DFT results

PBE0-D3(BJ)/SMD//B3LYP-D4 with 12 explicit outer waters gives the conversion of [Ni(H₂O)₆]²⁺ to the neutral complex [Ni(S₂O₃)(H₂O)₅] in aqueous solution by uptake of S₂O₃²⁻ and loss of H₂O (ligand, in any protonation state: thiosulfate) (remark: the same calculation in ωB97M-V/SMD missed its lab check; the method's mean absolute error on like measurements is 2.2 log units) a log10 of the association constant at 25 °C of 7.2.
LC-ωPBE-D3(BJ)/SMD//B3LYP-D4 with no outer waters predicts that Ca(H₂O)₉²⁺ + Cl⁻ = CaCl(H₂O)₆⁺ + 3 H₂O (aqueous) (remark: the same calculation in ωB97M-V/SMD missed its lab check; the method's mean absolute error on like measurements is 8.8 log units) has a log10 of the association constant at 25 °C of 9.7.
ωB97M-V/C-PCM//B3LYP-D4 with no outer waters gives NH₂OH binding to [Mn(H₂O)₆]²⁺ in water (giving [Mn(NH₂OH)(H₂O)₅]²⁺ + H₂O) (ligand, in any protonation state: hydroxylamine) (remark: the same calculation in ωB97M-V/SMD missed its lab check) a log10 of the association constant at 25 °C of 0.8.
ωB97M-V/SMD//B3LYP-D4 with 12 explicit outer waters predicts that the substitution of H₂PO₄⁻ for H₂O in aqueous [Cr(H₂O)₆]³⁺ to form [Cr(H₂PO₄)(H₂O)₅]²⁺ (ligand, in any protonation state: phosphate) (remark: this method missed its lab check; the method's mean absolute error on like measurements is 1.8 log units) has a log10 of the association constant at 25 °C of 2.5 and a ΔrG⦵(25 °C) of -14.2 kJ mol⁻¹.
ωB97M-V/SMD//B3LYP-D4 with no outer waters predicts that the ligand exchange [Mn(H₂O)₆]²⁺ + C₆H₄O₂²⁻ ⇄ [Mn(C₆H₄O₂)(H₂O)₄]⁰ + 2 H₂O in aqueous medium (ligand, in any protonation state: catecholate) (remark: this method missed its lab check; the method's mean absolute error on like measurements is 8.1 log units) has a log10 of the association constant at 25 °C of 22.4 and a ΔrG⦵(25 °C) of -128.1 kJ mol⁻¹.